Simulation summary

| compound | space group | system | theory | remark | result |
|---|---|---|---|---|---|
| BaPtAuAl5 | Imm2 | (011) surface, ending in Ba over Al | DFT-r2SCAN | - | workfunction 1.86 eV |
| Y3TaO7 | C2221 | F on O's site, site 8c at 0.18 0.37 0.54 | r²SCAN with HSE06 band edges | - | emission FWHM at room temperature for hole capture in charge state 0 0.70 eV |
| Hf2CN | R-3m | (10-11)-oriented surface, N-terminated, with Hf beneath and, on the other side, Hf-terminated, with C beneath | DFT-r2SCAN | - | averaged surface energy E_surf 2.89 J/m2; isotropic part of the mean tensile surface stress -0.3 N/m |
| m-zirconia | - | carbon-calcium pair (C_O–Ca_Zr) | DFT-HSE06 | shallow levels aren't counted | highest stable charge state 4 e; most negative thermodynamically stable charge state -4 e |